When PtCd (space group P4/mmm) is calculated with r2SCAN+rVV10, the mass density is 15.20 g/cm³, the E_compound − E_competing phases is -66 meV atom⁻¹, the cohesion energy is 4.10 eV/atom and the DOS at the Fermi level is 0.26 per eV per atom.